Computed values

With HSE06 hybrid DFT, we obtain for a (110) slab of tetragonal ZnPd2Fe in P4/mmm, #123 (5.9 Å thick film) a density of states N(E) averaged over approximately E_F ± 0.2 eV of 0.201 states/eV per atom, a spin polarization around the Fermi energy of -0.18 % and a largest local spin magnetic moment μ_spin of 3.549 μ_B. Calculations on the point defect Ca_{i}⁰ in monoclinic CaGeO3 in C2/c, #15 (40 atoms per supercell) with B3PW91 yield a calculated widest DOS gap near the Fermi level E_F of 4.212 eV and a calculated energy of the lowest unoccupied state relative to the highest occupied state of 4.212 eV. With DFT (PBEsol), we obtain for a (10-10) slab of hexagonal Co3FeY2 in P6_3/mmc, #194 (8.8 Å thick film) a surface energy γ of 1.58 J/m². With r2SCAN meta-GGA, we obtain for the point defect S_{Cl} in tetragonal FeNaCs2Cl6 in I4/mmm, #139 (sublattice concentration 1/18) a cell parameter a of 7.318 angstrom, a cell parameter along the c axis of 10.36 angstrom, a mean distance between the dopant and the closest atom of 2.070 angstrom and a ΔV_atom/V_atom of -0.316 %. With DFT (PBEsol), we obtain for a (100) slab of tetragonal Ir5Fe4V4 in I4/m, #87 (9.4 Å thick film) (remark: doubtful) an electron work function of 4.49 eV. Calculations on the point defect Ta_{Cu} (site 1 of 2) in triclinic Nb2Cu3O8 in P-1, #2 (sublattice concentration 1/6) with r2SCAN+D3(BJ) (remark: not the ground state) yield a total spin magnetic moment of the cell of 2 μ_B and a largest local spin magnetic moment μ_spin of 0.617 μ_B. With vdW-DF-cx, we obtain for the point defect Si_{In} in orthorhombic ordered In0.5Ga0.5Sb in C222, #21 (sublattice concentration 1/8) a density of states N(E) averaged over approximately E_F ± 0.4 eV of 0.418 states/eV per atom. With MACE-MPA-0 (machine-learned potential), we obtain for tetragonal Ga2Co2Y in I4/mmm, #139 a G_Hill of 38.89 GPa, a Hill Young's modulus E_H of 103.2 GPa, a C11 of 133.9 GPa, a C12 of 68.40 GPa, a C13 of 86.28 GPa and a C33 of 153.3 GPa.